| formula | symmetry | system | functional | remark | ballistic conductance per unit width [G₀/nm] | specific ballistic conductance Gb/A [×10¹⁵ S/m²] | (G_bal/A)/(G_bal/A)_bulk | conductivity relative to bulk at the same constant relaxation time |
|---|---|---|---|---|---|---|---|---|
| cubic cobalt disilicide | Fm3̄m | unsupported (100) film with a thickness of 1.77 nm, made, 13 atomic layers, Si-terminated on both sides, T = 300 K, transport along [001] | PBEsol on rescaled r2SCAN geometries | not checked against measurements | 20.2 | 0.884 | 1.10 | 0.930 |